DFT results

Sc<sub>6</sub>GeS<sub>5</sub> (C2/m, no. 12), (010)-oriented surface, 16.5 Å slab by optB86b-vdW -> DOS within ~0.2 eV of E<sub>F</sub> 0.536 states/eV per atom
Rh<sub>6</sub>ScAs<sub>4</sub> (P-6m2, no. 187), neutral As monovacancy (VAs) (9-fold site), pure-element reservoirs, 33-atom supercell by r2SCAN -> formation enthalpy 2.63 eV
AlZr<sub>2</sub>Si<sub>2</sub> (Immm, no. 71), (100)-oriented surface, 3.9 Å slab by r2SCAN -> DOS within ~0.2 eV of E<sub>F</sub> 0.729 states/eV per atom
InGa3TeSe2S (Pm) by HSE06+D3 -> mixing energy relative to Ga<sub>4</sub>TeSe<sub>2</sub>S and In<sub>4</sub>TeSe<sub>2</sub>S in the P2/m structure 19.99 meV atom⁻¹